Computed values

Calculations on a surface Zr atom (bonded to 6 O, and to N of the adsorbate; 1.5 Å below the adsorbate-free surface's top heavy atom) beside intact adsorbed pyridine on hydroxylated monoclinic ZrO2 (-111) facet with 4.5 μ-OH groups per nm² (θ = 0.75 nm⁻²) with PBEsol ΔSCF on r²SCAN+rVV10 geometries (remark: its lab check passed, but had no case like this; less sure for a transition metal in a compound) yield a core-level Zr 3d5/2 binding-energy shift (relative to the substrate's own line) of -0.20 eV.